Calculations on ordered Mg0.9375Hg0.0625B9N in R3m, #160 with r²SCAN yield an energy of formation of -0.4 eV/atom.
With RPBE, we obtain for a CuIn3As2Se2(001) slab in P-4m2, #115 an adsorption energy of CO by RPBE of -0.33 eV, an adsorption energy of COOH by RPBE of 0.80 eV and an adsorption energy of CO less that of COOH by RPBE of -1.12 eV.
Calculations on an AgScW2O8(010) slab in P2/c, #13 with r²SCAN yield a surface energy of 0.3 J/m2.
Calculations on Cs2HgSnTe4 in I-42m, #121 with r2SCAN+rVV10 yield a volume of 39 Å³/atom.
With r²SCAN, we obtain for La4Hf3O12 in R-3 a shear modulus of 81 GPa and a Young's modulus of 206 GPa.
With r²SCAN, we obtain for Co7NiSi16 in Fm-3m, #225 a net moment of 0.0 μB/atom.
With RPBE, we obtain for an Y2ZrCo2(114) slab in Immm, #71 (slab: large) an adsorption energy of H by RPBE of -0.76 eV.
With r2SCAN+rVV10 with the RPA's correction, we obtain for a neutral O vacancy in In2Si2O7 in C2/m an energy of a vacancy of the most electronegative element with the RPA's correction of 5.47 eV.
Calculations on B2 ScCu in Pm-3m, #221 with r²SCAN yield an energy of formation of -0.3 eV/atom.
With r²SCAN, we obtain for Zn2TiON2 in P63mc, #186 a shear modulus of 55 GPa and a Young's modulus of 149 GPa.
Calculations on RbPdCd3 in Imma, #74 with r²SCAN yield a calculated band gap of 0.0 eV.
With r²SCAN, we obtain for diaspore-type GaO(OH) a bulk modulus of 141 GPa.
Calculations on HfZr5N3 in C2/m, #12 with r²SCAN yield an energy of formation of -1.4 eV/atom.
Calculations on the oxygen interstitial in Fe6CoSi in P4/mmm, #123 with r²SCAN yield a binding energy of one added O atom of 0.17 eV, a volume that one added O atom takes up of 13.3 Å³ and a change of the cell's net moment with one O atom added of 1.79 μB.
Calculations on Zr2N2Te in P63/mmc, #194 with r²SCAN (remark: another defect is cheaper) yield an energy of the cheapest swap of two unlike atoms of 9.50 eV.
Calculations on BaV2O6 in C222, #21 with DD-r2SCANH with spin-orbit coupling yield an excess of the least direct gap over the band gap by DD-r2SCANH of 0.06 eV.